First-principles data

Q: What does DFT-HSE06 give for Zr on La's site next to interstitial H in hexagonal La2O3 (P-3m1) (charge +1, spin 1/2, about C1 symmetry, nucleus: O with 1 Zr at 2.17 Å and 3 La at 2.48 to 2.57 Å, 2.52 Å from the atom with the most spin) (remark: this charge is never the stable one)?
A: The net p spin on the atom (in its PAW sphere) is 0.016 electrons.

Q: What does rev-vdW-DF2 give for the surface reaction Co(CH3CH(CH3)NC(CH3)NC(CH3)CH3)_ads → Co_ads + CH3CH(CH3)NC(CH3)NC(CH3)CH3_ads on Co/Si-terminated CoSi(100) (remark: this method puts whole depositions too far uphill)?
A: The reaction energy (each species adsorbed separately) is 0.48 eV.